crystal; symmetry; system; functional; result
Hf3Mn2Pd; P4/mmm; (101) surface, 9.0 Å film; AM05; electron work function 3.0 eV
Pb3SeTe2; No. 71; chlorine-for-tellurium substitution, 10% Cl; DFT (PBEsol); computed E_gap (HOMO-LUMO) 0.000 eV
NbPt2; I4/mmm; (110) surface, 9.6 Å film; DFT (PBEsol); electron work function 4.9 eV
MgCd3Sc6Ag2; I4mm; -; r2SCAN meta-GGA; volume 21 Å3/atom
Ni2Cu4Al; No. 160; (11-20) slab, 6.4 Å film; EAM (force field); E_surf 1.7 J/m2
TiP2O6F2; No. 147; sheet, 1 layer; HSE06+D3; computed smallest direct gap 5.018 eV
Ca2MgAg3; P-3m1; (10-10) surface, 8.7 Å film; vdW-DF2; electron work function 2.9 eV
Ca3Mg2Al; No. 123; -; r2SCAN meta-GGA; volume 29 Å3/atom